A Si dangling bond (backed by two Si and one Ge, a centre of the Pb family) with P in place of the Si near the interface of SiO2 on Si0.75Ge0.25(001) strained to Si (0.9 Å into the Si0.75Ge0.25 from interface 1) was studied in HSE (remark: one site in one model; shallow levels aren't counted), where its stable charge state for E$_{F}$ from E$_{V}$ to E$_{C}$ in Si$_{0.75}$Ge$_{0.25}$ equals 0.00 e.

Ti(CH$_{3}$)Cl$_{3}$ on the Si/Ti-terminated (0001) surface of Ti$_{5}$Si$_{3}$ was studied in RPBE//rev-vdW-DF2 (remark: the same calculation in rev-vdW-DF2 missed its lab check; the program warned about an electronic state; some starts fell apart, so it may be short-lived), where its adsorption energy E$_{ads}$ (negative = bound) equals -1.39 eV and its E$_{f}$ (vs. Ti(s), CH$_{4}$(g), HCl(g), H$_{2}$(g)) equals -4.21 eV.

Within DD-PBE0 on HSE06 geometries, sodium replacing magnesium in magnesium monoxide (MgO) (charge 0, spin 1/2, about Cs symmetry, nucleus: O with 5 Mg at 2.13 to 2.17 Å and 1 Na at 2.23 Å, with the most spin) (remark: HSE06, which gave the structure, may spread the hole too far; its structure isn't quite that of the measured centre) is found to have a Fermi contact hyperfine coupling a$_{iso}$ of ¹⁷O of -39.4 MHz, an anisotropic ¹⁷O hyperfine coupling constant b (A∥ = a + 2b) of -109 MHz, a quadrupolar coupling constant χ of oxygen-17 of -14.0 MHz and a Voronoi spin population of the atom of 0.719 electrons.

Within PBEsol on r2SCAN+rVV10 geometries, a freestanding (001)-oriented tetragonal Hf$_{0.5}$Zr$_{0.5}$O$_{2}$ (P42/nmc) thin film with a thickness of 6 cation layers (hkl for a 3.6 × 3.6 × 5.2 Å cell, Hf/Zr planes alternating, 1 × (O → NH) per face per 26 Å²) (remark: not checked against measurements; the bare film is only metastable; it may have no barrier to the lower form; only metastable) is found to have a substitution energy relative to the clean slab, per O replaced by NH, with NH$_{3}$ as reactant and H$_{2}$O as by-product (negative if exothermic) of 0.978 eV.